Computed values

Task: estimate the ωB97M-V/C-PCM//B3LYP-D4 result for Si-Si oxidation in SiF3-Si(SiH3)2GeH3 (SiGe model cluster) by H2O2(aq) (3 extra explicit H2O, [etchant] = 1 M, multistep oxidation pathway) (remark: this method missed its lab check; the change with temperature is unreliable).
Answer: common logarithm of the transition-state theory (TST) rate per bond per second in 1 molar etchant at 80 °C 1.0

Task: estimate the PBEsol ΔSCF on r2SCAN+rVV10 geometries result for a Hf atom (bonded to 4 Br, and to 2 O of the surface) of intact adsorbed HfBr4 on hydroxylated monoclinic ZrO2(-111), with 4.5 bridging OH per nm² (coverage 0.75 per nm²) (remark: not checked against measurements; a bond of the surface opens; less sure for a transition metal in a compound).
Answer: hafnium 4f7/2 core-electron binding energy shift (ΔCEBE) from Hf bonded to 4 Br in gaseous HfBr4 -2.31 eV

Q: What does r2SCAN ΔSCF on HSE06 geometries give for a Hf atom (bonded to 8 O at 2.10 to 2.42 Å; 4.6 Å from the defect's centre; 2.0 Å into the amorphous HfO2 from the interface) at interstitial O (charge +2; 5.4 Å into the amorphous HfO2 from the interface) in a stack of amorphous HfO2 on amorphous SiO2 (remark: atoms' shifts narrowly missed their lab check; one small model of the interface; includes a wider rearrangement of the stack; the frozen core made Hf's shifts 21% too large in test molecules)?
A: The E_B − ⟨E_B⟩ for Hf 4f (average taken inside the amorphous HfO2 without the defect) is 0.45 eV.

Task: estimate the r2SCAN meta-GGA result for an O atom (neighbours Zn at 1.99 Å (which has 4 O), In at 2.11 Å (6 O), In at 2.12 Å (5 O); 3.23 Å from the defect) at an O vacancy (charge 0; the missing O was bonded to 3 In and 1 Zn; nearest metals In at 2.0 Å, In at 2.2 Å, In at 2.5 Å, Zn at 3.3 Å and In at 3.5 Å) in a-InZnO (In:Zn = 5:1) (remark: not checked against measurements; a learned potential made the glass; it may ionize in a larger cell; with the core hole its sign may differ).
Answer: O 1s binding energy shift in the initial-state approximation, relative to the O mean in the pristine film 0.04 eV and initial-state chemical shift of the O 1s XPS binding energy from the same atom's defect-free value -0.40 eV

Task: estimate the PBE0-D3(BJ)/SMD//B3LYP-D4 result for the reaction of the OH⁻ anion with GeH2(SiH3)–SiH3 (model compound for SiGe) that cleaves the Ge–Si linkage in water (direct reaction in 1 M etchant without forming an adduct, 4 extra explicit solvent waters) (remark: this method missed its lab check; the change with temperature is unreliable; ωB97M-V's barriers for Ge and SiGe are far above those from measured etch rates).
Answer: common logarithm of the transition-state theory (TST) rate per bond per second in 1 molar etchant at 80 °C -6.6

Q: What does optB88-vdW//rev-vdW-DF2 give for the reaction SiH3CH3* → CH3* + SiH3* on Si-terminated MnP-type RhSi(011) (axes b < a < c) precovered with 4.4 CH2CHCH2 per nm² (A = 1.58 nm²) (remark: the same calculation in rev-vdW-DF2 missed its lab check on clean surfaces' barriers; the barrier may be too high, as the path starts above the reactants' lowest state; the layer rearranges into a higher form than its reference, and a lower one may exist; it binds differently on the clean surface)?
A: The transition-state energy relative to that on the clean surface, both referenced to the gas phase is 2.75 eV.

Task: estimate the PBEsol ΔSCF on r2SCAN geometries result for calcium incorporated on the aluminum sublattice complexed with germanium incorporated on the aluminum sublattice in α-aluminum(III) oxide (space group R-3c, No. 167) (charge 0, atom: Ca with 6 O at 2.07 to 2.33 Å, part of the defect) (remark: such values missed their lab check, which had only other elements).
Answer: Ca 2p core-level binding energy shift relative to substitutional Ca on the Al site in charge state -1 0.55 eV

Task: estimate the ωB97M(2) with measured sublimation enthalpies result for the reaction CoH(PF3)4(g) + 1/4 HCHO(g) → Co(s) + 4 PF3(g) + 1/4 CH4(g) + 1/4 H2O(g) (remark: the same calculation in ωB97M-V missed its lab check).
Answer: reaction enthalpy ΔH at T = 298 K 3.52 eV

Task: estimate the PBEsol + Landauer transport result for manganese replacing aluminum at a Σ5 (210)[001] symmetrical tilt boundary in CsCl-structured NiAl (1.36 solute atoms/nm²) (remark: the same calculation in r2SCAN missed its lab check on pure metals' clean boundaries; what a magnetic solute adds depends strongly on the functional; may not be converged).
Answer: RA_↑ 1.65 fΩ m² and spin-down RA product 1.69 fΩ m²

Q: What does r2SCAN-D4/SMD//B3LYP-D4 give for the aqueous reaction of water with the ScN model cluster Sc(OH)F(H2O)-NHSc(OH)2(H2O) that breaks the Sc–N bond (hydrolysis in pure water, 3 additional explicit water molecules) (remark: this method missed its lab check; includes the metal's uptake of water; the metal may hold too few waters; forms with a further bridge, which can be much lower, were left out)?
A: The ΔG(separated reactants → reactant complex) at 25 °C is -73.3 kJ/mol, the TS ΔG relative to infinitely separated reactants, Sc-N cleavage and H transfer, 25 °C is -32.1 kJ/mol and the relative free energy of the product complex (PC) at 25 °C, with the sum of the isolated reactants set to zero is -138.7 kJ/mol.

Task: estimate the HSE06 hybrid DFT result for tungsten incorporated on the hafnium sublattice complexed with a hydrogen interstitial in HfZrO4 (hafnium zirconate) (space group Pc, No. 7) (total spin moment of 1 μB in the 0 charge state and 2 μB in the -1 charge state, with a metastable structure in the -1 charge state) (remark: the host also self-traps holes; such energies were too low in their lab check).
Answer: vertical emission energy for recombination of a valence band hole with the defect in charge state -1 2.77 eV

Q: What does PBEsol on r2SCAN geometries give for a manganese interstitial in Zr (zirconium) (space group P6_3/mmc, No. 194) (remark: not checked against measurements)?
A: The heat of solution of Mn from bulk manganese is 1.17 eV.